DFT results

At the r²SCAN level, TbCoSi3 in I4mm, #107 shows a field gradient Vzz (Co) of -1.62 ×10²¹ V/m², a field gradient's asymmetry (Co) of 0.00, a quadrupole coupling size (Co) of 16.4 MHz and a highest NQR line (Co) of 3.52 MHz.
At the r2SCAN+U level, beta-lithium iron phosphate shows an electrons per atom (filled shells, Fe 3d) of 6.2, a band centre from the valence band top (filled shells, Fe 3d) of -3.29 eV, an electrons per atom (filled shells, P 3p) of 1.1, a band centre from the valence band top (filled shells, P 3p) of -6.92 eV, an electrons per atom (filled shells, O 2p) of 5.1 and a band centre from the valence band top (filled shells, O 2p) of -4.65 eV.